Calculated properties

[DFT-HSE06] WSiC2 (space group Pmc21), on the lattice of TiSiC2: density of states within about 0.2 eV of the Fermi energy = 0.247 states/eV per atom
[optB88-vdW] NbRuSi (space group I4mm): density of states within about 0.2 eV of the Fermi energy = 0.653 states/eV per atom, mean Fermi speed = 3.672 10⁵ m/s
[DFT (LDA)] Ga3NAs2 (space group P3m1), +2.4% biaxial strain in the (10-10) plane: density of states within about 0.2 eV of the Fermi energy = 0.103 states/eV per atom, energy relative to the unstrained structure = 10.66 meV per atom, average in-plane stress (tensile positive) = 3.749 GPa
[DFT (LDA)] Ca2AgCuAs2 (space group P-6m2), on the lattice of Sr2AgCuAs2: density of states within about 0.2 eV of the Fermi energy = 0.141 states/eV per atom
[DFT (LDA)] TaNbGe (space group Fmmm), +2% uniaxial strain along [001]: density of states within about 0.2 eV of the Fermi energy = 0.675 states/eV per atom, energy relative to the unstrained structure = 5.518 meV per atom, tension-positive uniaxial stress = 5.129 GPa
[r2SCAN+SOC] CaAg2In (space group Fm-3m): density of states within about 0.2 eV of the Fermi energy = 0.411 states/eV per atom
[DFT-HSE06] V5Co (space group Cmmm): density of states within about 0.2 eV of the Fermi energy = 0.656 states/eV per atom
[DFT (LDA)] Pd4Ga (space group Cmmm), on the lattice of Pd4Si: density of states within about 0.2 eV of the Fermi energy = 0.555 states/eV per atom